Calculated properties

Task: estimate the rev-vdW-DF2 result for the transition-state structure for N diffusing into NiAl(100) (Al termination) (weakest-bound atom of a 10.6 atoms/nm² N adlayer (7 per supercell), between its preferred adsorption site and its preferred subsurface site in the top 2.15 Å, others still adsorbed).
Answer: largest displacement of a host atom (in the cell, from all its N atoms together) 1.02 Å and strain energy of the host lattice (in the cell, from all its N atoms together) 1.99 eV

Task: estimate the rev-vdW-DF2 result for P at a subsurface interstitial site of the C54-phase TiSi2(131) surface terminated by both Si and Ti (a < b < c setting, P coverage 1.4 nm⁻², lowest-energy site at 2.15–4.3 Å depth) (remark: metastable, as a structure with a displaced host atom lies over 1 eV lower).
Answer: largest displacement of a host atom 1.09 Å and strain energy of the host lattice 2.98 eV

Task: estimate the rev-vdW-DF2 result for subsurface S_i in Rh(110) (energetically most favourable site up to 2.15 Å into the slab, at 1.6 S atoms per square nanometre) (remark: a host atom moved far off its site).
Answer: largest displacement of a host atom 1.41 Å and strain energy of the host lattice 2.47 eV

Q: What does rev-vdW-DF2 give for the transition-state structure for S diffusing into NbSi2(10-12) (Si termination) (1.0 sulfur atoms nm⁻², on the path linking the energetically preferred shallow (≤ 2.15 Å) and deeper (2.15–4.3 Å) subsurface positions) (remark: the saddle leads to a state with a displaced host atom)?
A: The largest displacement of a host atom is 1.15 Å and the strain energy of the host lattice is 3.72 eV.